Simulation summary

## KVF4 (Pnma, no. 62)
r²SCAN+U results
calculated E_gap: 1.86 eV

## β-lithium orthophosphate
r2SCAN meta-GGA results
calculated density: 2.50 g/cc
energy above the lowest-energy combination of other phases: -152 meV atom⁻¹
E_coh: 5.01 eV per atom
lab value: density = 2.46 g/cm³ (lithiophosphate, measured specific gravity)

## SrCa2Cl6 (Immm, no. 71)
HSE06 hybrid DFT results
calculated minimum direct energy gap: 6.43 eV

## Cs3MoO3 (P-1, no. 2)
r2SCAN meta-GGA results
magnetization M: 0.00 μB per atom

## CaI2 (calcium diiodide) (I4_1/amd, no. 141)
r²SCAN+rVV10 results
magnetization M: 0.00 μB per atom

## NaSiBS4 (I-4, no. 82)
r2SCAN meta-GGA results
calculated density: 2.33 g/cc
E_coh: 4.21 eV per atom

## KMnCrF6 (F-43m)
DFT (PBE) results
magnetization M: 0.89 μB per atom

## KScF4 (P4/mmm)
r2SCAN meta-GGA results
magnetization M: 0.00 μB per atom

## ThRu2Ge2 (I4/mmm, no. 139)
r2SCAN meta-GGA results
calculated density: 10.56 g/cc
E_coh: 6.00 eV per atom
density of states at the Fermi energy: 0.45 per eV per atom

## KPt2Bi (P6_3/mmc, no. 194)
r2SCAN meta-GGA results
volume per atom: 28.5 Å^3/atom

## TlIrSe2 (R-3m, no. 166)
r²SCAN+rVV10 results
formation energy from the elements: -0.34 eV per atom

## Ti4VAlTe2 (I4/mcm, no. 140)
r2SCAN meta-GGA results
calculated density: 6.30 g/cc
energy above the lowest-energy combination of other phases: 73 meV atom⁻¹
E_coh: 4.43 eV per atom
density of states at the Fermi energy: 0.99 per eV per atom

## HoRuGe (Pnma, no. 62)
DFT (PBE) results
remark: 4f moments left out
magnetization M: 0.00 μB per atom

## RhPtBi3Sb (Cm, no. 8)
r2SCAN meta-GGA results
volume per atom: 25.3 Å^3/atom

## Cs2TlScBr6 (Fm-3m), start: r²SCAN
GW (G0W0 from r²SCAN) results
calculated E_gap: 5.37 eV

## LiGe2N3 (Cmc2_1, no. 36)
r2SCAN meta-GGA results
ion-clamped dielectric constant (r²SCAN): 4.82